First-principles data

At the HSE06 (partly with r²SCAN force constants) + T-matrix and Boltzmann transport level, a titanium-for-indium substitution in wurtzite InN (space group P6$_3$mc) (charge state +1, free-carrier scattering neglected, defect concentration 1 × 10²⁰ cm⁻³, directionally averaged) (remark: the same calculation in r2SCAN missed its lab check on dopants that give free carriers; the defect's scattering is probably a little low; from a small supercell, whose images affect the defect strongly) shows a κ$_{ph}$ at 300 K for a 20 nm phonon-boundary scattering length of 10.4 W/(m K), a κ$_{ph}$ at 300 K for a 100 nm phonon-boundary scattering length of 23.1 W/(m K) and a κ$_{ph}$ at 300 K for a 1000 nm phonon-boundary scattering length of 45.7 W/(m K). At the harmonic transition-state theory on r²SCAN+rVV10//rev-vdW-DF2 level, the reaction Cu(hfac)(cod)* → Cu(hfac)* + cod* on Al-terminated θ-CuAl2(001) precovered with 1.6 CH3CH(CH2)CH3 per nm² (1.83 nm² cell, cod: 1,5-cyclooctadiene, hfac: hexafluoroacetylacetonate) (remark: the same calculation in rev-vdW-DF2 missed its lab check on clean surfaces' barriers; the layer has a lower arrangement that the search missed; the saddle has no imaginary mode on a rigid slab; the surface itself rearranges; the layer rearranges into a lower form than its reference; may be too fast, as any rise to the separated fragments isn't counted; further bonds break past the saddle) shows a log10 of the reactive sticking probability at 300 °C, assuming no blocking by the layer of 0.0.